Simulation summary

1. trigonal GeSi5C2 (P3m1), C-site S (next to 4 Si), site fraction 1/8: r2SCAN meta-GGA (remark: doubtful: the cell, or its vacuum, may be too small for this result) average distance from the dopant site to its 4 nearest neighbors 2.536 Å
2. CoPtGe2 (P21/m), Fe substituting for Co, 1 in 8: DFT (PBEsol) electronic DOS in a window of about ±0.4 eV centered on the Fermi energy 0.377 states/eV per atom
3. (100)-oriented monoclinic Ta2WMo8 surface (C2/m), thickness t = 15.5 Å: r2SCAN meta-GGA WF 4.02 eV
4. tetragonal NbAgIn2 (P4/mmm), Ag-site Cu, site fraction 1/8: r2SCAN meta-GGA substitution energy 0.04 eV